First-principles data

CdSc₂CSn [P4/mmm]
functional: r2SCAN
C33: 172.2 GPa
C44: 58.63 GPa
polycrystalline Poisson's ratio ν (Hill average): 0.230
polycrystalline P-wave velocity: 5.591 km s⁻¹
aggregate shear-wave velocity VS: 3.309 km s⁻¹
θD from elastic constants: 410.2 K